Computed values

A Si dangling bond (backed by two Si and one Ge, a model of the Pb1 centre) with As in place of the Si near the interface of SiO2 on fully strained Si0.75Ge0.25(001) (a∥ = a_Si) (depth in Si0.75Ge0.25 = 1.0 Å, relative to interface 1) was studied in r²SCAN (remark: one site in one model; shallow levels aren't counted), where its stable charge across the gap of Si0.75Ge0.25 equals 0.00 e. Within r²SCAN, interstitial hydrogen near the interface of a HfO2/SiO2 stack on Si0.75Ge0.25(001) strained to the Si lattice (0.3 Å into the amorphous SiO2 from interface 4, the lower (001) face of Si0.75Ge0.25 against SiO2, bonded to 1 O at charge +1, bonded to 1 Si at charge -1) (remark: one site in one model; shallow levels aren't counted; its depth differs with its charge) is found to have a stable charge across the gap of Si0.75Ge0.25 of -1 e.